Simulation summary

We ran PBEsol on Ga₃Al₂P₃Sb₂ [#44] (biaxially strained by -2% in the (001) plane) (remark: doubtful: the gap is so narrow that the bands may be crossed or inverted) and found that its calculated VBM–CBM gap is 0.1 eV.
When Sr2PdSe [R-3m] is calculated with HSE06, the calculated smallest valence-to-conduction band gap at the same k-point is 0.918 eV.
When PtPd₅ [#187] (using the PtAg₅ cell parameters) is calculated with PBEsol, the electrical resistivity at 300 K is 33 micro-ohm cm.
When Nb₂Si [#140] (using the Mo₂Si cell parameters) is calculated with PBEsol, the electrical resistivity at 300 K is 29 micro-ohm cm.
We ran PBEsol on Mg4CoPt3Sb4 [P-43m] and found that its DOS near E_F (about ±0.4 eV) is 0.515 states/eV per atom, its maximum zone-centre vibrational frequency of the computational cell is 272.3 cm^-1 and its E_mix (ref. MgCoSb and MgPtSb, both F-43m) is -7.487 meV atom⁻¹.
When YMn₂Ga₂ [#139] is calculated with HSE06 (remark: not the ground state), the magnetic moment is 1.6 μB per atom.
We ran r2SCAN+D4 on β-beryllium nitride (remark: without LO-TO splitting) and found that its ω_max(Γ) is 1134 cm^-1.
We ran r2SCAN+D3(BJ) on KSnFI2 [P21/m] (-1.5% biaxial strain in the (001) plane) and found that its lowest zone-centre optic mode frequency (negative when imaginary) is 36.91 cm^-1.
We ran r²SCAN on CsI₂ [#12] (biaxially strained by -1% in the (100) plane) and found that its atomic volume is 55 A^3/atom.
When Rb₄AuI₃ [#65] (at 6 GPa) is calculated with r2SCAN+D4, the calculated smallest valence-to-conduction band gap at the same k-point is 3.725 eV.
We ran PBEsol on Ga₅Al₃Sb₄As₄ [#38] (under uniaxial strain of +1.5% in the [100] direction) and found that its strain energy is 1.625 meV atom⁻¹ and its uniaxial stress σ (positive in tension) is 1.340 GPa.
When Cu₄Zn₂Si₂Se₇S [#6] is calculated with PBEsol, the longitudinal acoustic velocity (polycrystalline average) is 4.706 km s⁻¹, the transverse wave speed c_T in a polycrystalline solid is 2.433 km s⁻¹ and the Debye characteristic temperature from elastic data is 297.3 K.